[HSE03] tetragonal potassium sodium vanadium oxide (KNa2VO4) in I-42m: calculated energy band gap = 5.37 eV
[DFT (LDA)] orthorhombic strontium nitride (SrN6) in Fddd, (010) face, 11.5 Å thick (remark: doubtful: it includes the strain energy of another functional's geometry): E_surf = 0.40 J m-2
[DFT (PBEsol)] tetragonal MgLa3Al2 intermetallic in P4/mmm (remark: without LO-TO splitting): top zone-centre optical mode = 206 cm⁻¹
[revTPSS] cubic zinc oxide (ZnO) in Pm-3n: calculated largest energy gap near the Fermi level = 1.142 eV, calculated energy gap between occupied and unoccupied states = 1.142 eV [observed: ZnO (hexagonal, P63mc): band gap = 3.3 eV]
[LAK] KHI2 in I4/mcm: calculated energy band gap = 4.10 eV
[hybrid DFT (HSE06)] cubic PdAl2 intermetallic in Fm-3m, point defect Ca_Pd, 5% Ca doping: density of states within about 0.4 eV of the Fermi energy = 0.288 states/eV per atom
[PET-MAD-S 1.6 (machine-learned potential)] Pt2Zn3Sn2 in P63/mmc, neutral Zn interstitial, 42-atom cell, from the pure elements: defect formation energy = 1.49 eV
[DFT (PBEsol)] tetragonal CoRh4 intermetallic in I4/m: calculated energy band gap = 0.00 eV
[DFT (LDA)] tetragonal TaNb2Mo5 intermetallic in I4/mmm, point defect Hf_Nb, 1 of 8 replaced (remark: doubtful: it includes the strain energy of another functional's geometry): substitution energy E_sub = 0.11 eV
[vdW-DF2] hexagonal Ti2PBi in P63/mmc, (11-20) face, 5.4 Å thick: vacuum work function = 4.31 eV
[DFT (r2SCAN)] tetragonal Fe5Co4Ni intermetallic in P4/m, (101) face, 10.3 Å thick: density of states within about 0.2 eV of the Fermi energy = 0.548 states/eV per atom, near-EF spin polarization = -55.00 %, largest atomic spin magnetic moment = 3.232 μ_B
[r2SCAN+rVV10] monoclinic HCrO2 in Cc, point defect V_O⁰ (site 2 of 2), 32-atom cell, chemical potentials of the pure elements: defect formation energy = 5.67 eV